Formula; Space group; Method; Electron band mass [m₀]
α-lithium gallate; -; r2SCAN; 0.43
tetragonal zirconium germanate (ZrGeO4); I41/a, No. 88; r2SCAN; 1.23